Calculated properties

[LDA (VWN)] Ca2AuAl7 (P4mm): average DOS within approximately ±0.2 eV of the Fermi level = 0.241 states/eV per atom
[r2SCAN] Au3In (I4/mmm): average DOS within approximately ±0.2 eV of the Fermi level = 0.295 states/eV per atom, Fermi velocity averaged over the Fermi surface = 12.13 10⁵ m/s, Drude plasma energy ħω_p averaged over directions = 8.261 eV, ω_p (basal plane) = 8.524 eV, ω_p ∥ c = 7.707 eV, orientation-averaged ρλ product = 9.623 10⁻¹⁶ Ω m²
[OFR2] gamma TiAl, [001]–[110] shear strain: +1.2%: average DOS within approximately ±0.2 eV of the Fermi level = 0.851 states/eV per atom, Fermi velocity averaged over the Fermi surface = 3.827 10⁵ m/s, total energy per atom referenced to zero strain = 0.885 meV/atom, shear stress τ = 1.478 GPa
[BEEF-vdW] NiAu4Ag (P4/mmm): average DOS within approximately ±0.2 eV of the Fermi level = 0.481 states/eV per atom, G_Hill = 27.35 GPa, polycrystalline Young's modulus (Hill) = 75.93 GPa, elastic stiffness c11 = 142.7 GPa, elastic stiffness c12 = 88.13 GPa, elastic stiffness c13 = 107.9 GPa
[r2SCAN] Sr2Rh3Zn (R-3m), fixed La2Rh3Zn cell: average DOS within approximately ±0.2 eV of the Fermi level = 0.584 states/eV per atom, Drude plasma energy ħω_p averaged over directions = 3.091 eV, ω_p (basal plane) = 3.623 eV, ω_p ∥ c = 1.551 eV, orientation-averaged ρλ product = 23.20 10⁻¹⁶ Ω m², ρ_0λ within the basal plane = 17.05 10⁻¹⁶ Ω m²
[LDA] ZrAuZn4 (P6/mmm): average DOS within approximately ±0.2 eV of the Fermi level = 0.403 states/eV per atom
[MS2] YNiAuZn (R3m), fixed YNiCuZn cell: average DOS within approximately ±0.2 eV of the Fermi level = 0.530 states/eV per atom, Fermi velocity averaged over the Fermi surface = 5.437 10⁵ m/s
[HSE06] Lu2HfN3 (P-3m1), fixed Y2HfN3 cell: average DOS within approximately ±0.2 eV of the Fermi level = 0.151 states/eV per atom
[LDA] HfZrZnIn (P4mm): average DOS within approximately ±0.2 eV of the Fermi level = 0.777 states/eV per atom, Fermi velocity averaged over the Fermi surface = 3.300 10⁵ m/s
[LDA] TaNi5 (Cmmm): average DOS within approximately ±0.2 eV of the Fermi level = 0.785 states/eV per atom
[r2SCAN+SOC] ZrPdGa (P-6m2), fixed NbPdGa cell (remark: doubtful): average DOS within approximately ±0.2 eV of the Fermi level = 0.483 states/eV per atom
[TPSS] ordered Ba0.75Ca0.25 (P4/mmm), fixed Ba3Sr cell (remark: doubtful: the average over energy may be far from the value at the Fermi level itself, and can even change the other way): average DOS within approximately ±0.2 eV of the Fermi level = 1.620 states/eV per atom
[r2SCAN] Hf2NbCN2 (I4mm): average DOS within approximately ±0.2 eV of the Fermi level = 0.292 states/eV per atom, Drude plasma energy ħω_p averaged over directions = 6.567 eV, ω_p (basal plane) = 7.687 eV, ω_p ∥ c = 3.347 eV, orientation-averaged ρλ product = 9.299 10⁻¹⁶ Ω m², ρ_0λ within the basal plane = 7.028 10⁻¹⁶ Ω m²
[HSEsol] NiGaP (F-43m), fixed NiAlP cell: average DOS within approximately ±0.2 eV of the Fermi level = 0.200 states/eV per atom, largest atomic spin magnetic moment = 0.000 Bohr magnetons
[SOGGA] ZrNiCuSi2 (I-4m2), +1.2% strain applied along the [100] axis: average DOS within approximately ±0.2 eV of the Fermi level = 0.275 states/eV per atom, total energy per atom referenced to zero strain = 1.105 meV/atom, uniaxial stress (+ tensile, − compressive) = 2.344 GPa
[mBEEF] ZnSb (P-1): average DOS within approximately ±0.2 eV of the Fermi level = 0.100 states/eV per atom
[LDA (VWN)+SOC] TiPt6Pd (P4/mmm), under biaxial strain of +1% in the (001) plane: average DOS within approximately ±0.2 eV of the Fermi level = 0.985 states/eV per atom
[revTPSS] PdNi2Ga (P4/mmm), under biaxial strain of -0.8% in the (110) plane: average DOS within approximately ±0.2 eV of the Fermi level = 0.747 states/eV per atom, Fermi velocity averaged over the Fermi surface = 2.853 10⁵ m/s, spin polarisation in the vicinity of the Fermi level = -56.06 %, largest atomic spin magnetic moment = 0.389 Bohr magnetons
[HSE06] Ta2NbWRu2 (Cmmm): average DOS within approximately ±0.2 eV of the Fermi level = 0.383 states/eV per atom
[PBEsol] SrZn2GaSi (I4mm), +2.4% uniaxial strain along [100], other dimensions held: average DOS within approximately ±0.2 eV of the Fermi level = 0.252 states/eV per atom, total energy per atom referenced to zero strain = 3.908 meV/atom, uniaxial stress (+ tensile, − compressive) = 2.741 GPa
[r2SCAN] Ta8Cu (I4/mmm): average DOS within approximately ±0.2 eV of the Fermi level = 0.861 states/eV per atom
[rVV10] Rh2PtCuAl4 (C222): average DOS within approximately ±0.2 eV of the Fermi level = 0.313 states/eV per atom
[PBEsol] WIrTiAl (F-43m): average DOS within approximately ±0.2 eV of the Fermi level = 1.243 states/eV per atom, Fermi velocity averaged over the Fermi surface = 3.009 10⁵ m/s, spin polarisation in the vicinity of the Fermi level = -4.67 %, G_Hill = 71.32 GPa, polycrystalline Young's modulus (Hill) = 193.5 GPa, elastic stiffness c11 = 270.9 GPa
[v2-sregTM] VCrPt4 (Pmmm), +3% uniaxial strain along [010]: average DOS within approximately ±0.2 eV of the Fermi level = 0.775 states/eV per atom, spin polarisation in the vicinity of the Fermi level = 18.80 %, largest atomic spin magnetic moment = 2.281 Bohr magnetons
[PBEsol] Nb3In (Pm-3n), +1% biaxial strain in the (110) plane: average DOS within approximately ±0.2 eV of the Fermi level = 1.466 states/eV per atom, total energy per atom referenced to zero strain = -0.644 meV/atom, mean in-plane normal stress in the tension-positive convention = 0.360 GPa
[r2SCAN] SrLaCuGa (F-43m), on the lattice of CaLaCuGa: average DOS within approximately ±0.2 eV of the Fermi level = 0.610 states/eV per atom, Fermi velocity averaged over the Fermi surface = 4.978 10⁵ m/s, Drude plasma energy ħω_p averaged over directions = 4.473 eV, orientation-averaged ρλ product = 14.49 10⁻¹⁶ Ω m²
[PBEsol] W2CoB2 (Immm): average DOS within approximately ±0.2 eV of the Fermi level = 0.479 states/eV per atom, G_Hill = 226.2 GPa, polycrystalline Young's modulus (Hill) = 561.1 GPa, Hill-averaged Poisson ratio = 0.240, aggregate compressional wave velocity V_P = 6.701 km/s, polycrystalline transverse sound velocity = 3.917 km/s
[LDA] trigonal BaSi2 (P-3m1), at 1 GPa: average DOS within approximately ±0.2 eV of the Fermi level = 0.377 states/eV per atom, Fermi velocity averaged over the Fermi surface = 5.839 10⁵ m/s
[HSE06] SrErAu2Ga2 (P-3m1): average DOS within approximately ±0.2 eV of the Fermi level = 0.402 states/eV per atom, spin polarisation in the vicinity of the Fermi level = -3.46 %, largest atomic spin magnetic moment = 3.032 Bohr magnetons
[HSE06+D3(BJ)] 1T-SiTe2 (P-3m1): average DOS within approximately ±0.2 eV of the Fermi level = 0.307 states/eV per atom, Fermi velocity averaged over the Fermi surface = 5.715 10⁵ m/s
[r2SCAN] AuCu4Sn (F-43m): average DOS within approximately ±0.2 eV of the Fermi level = 0.343 states/eV per atom
[LDA] Cu5In (C2/m), (001) biaxial strain, ε_∥ = +3%, ε_⊥ = 0: average DOS within approximately ±0.2 eV of the Fermi level = 0.300 states/eV per atom, total energy per atom referenced to zero strain = 25.18 meV/atom, mean in-plane normal stress in the tension-positive convention = 9.811 GPa